Calculated properties

hexagonal zirconium niobium nitride Zr5NbN6 [#187] | r²SCAN+SOC | energy of formation -1.78 eV/atom
W2Cu [P-3m1] | BEEF-vdW (remark: without LO-TO splitting) | top optical phonon 192 cm-1
monoclinic TaTiMo2 intermetallic [#12], lattice parameters set to TaWMo2 values | r2SCAN meta-GGA | phonon-limited resistivity at 300 K 17.2 μΩ cm
MgIn2Hf3Ir6 [Immm] | DFT (PBEsol) | energy of formation -0.68 eV/atom
orthorhombic Sc4CuAgGa6 intermetallic [#42] | MACE-MPA-0 (machine-learned potential) (remark: doubtful: the cell and its end members may not have kept one structure) | energy of mixing from Sc2CuGa3 and Sc2AgGa3 in the Pmm2 structure 2.530 meV/atom
rhombohedral LaYSeS [#160] | r2SCAN meta-GGA | lattice constant a 4.080 Å | lattice constant c 20.56 Å | density 5.695 g/cm³ | mean distance to the nearest neighbour 2.831 Å
cubic ZrZnCuIn intermetallic [#216] | r2SCAN meta-GGA | phonon-limited resistivity at 300 K 28.1 μΩ cm
Y2InN [P63/mmc] | r2SCAN meta-GGA | lattice constant a 3.534 Å | lattice constant c 15.70 Å | density 5.995 g/cm³ | mean distance to the nearest neighbour 2.652 Å
tetragonal hafnium nickel boride HfNi2B2 [#139] | r2SCAN meta-GGA | volume 10.1 Å³/atom
orthorhombic zirconium titanium nickel silicide ZrTiNiSi3 [#38] | DFT (PBEsol) | energy of formation -0.61 eV/atom
orthorhombic LaAuZn2In intermetallic [#22] | optB86b-vdW | density of states within about 0.4 eV of the Fermi level 0.636 states/eV per atom
B2Al2PAs3 [Cm] | N12-SX | calculated smallest direct gap 1.440 eV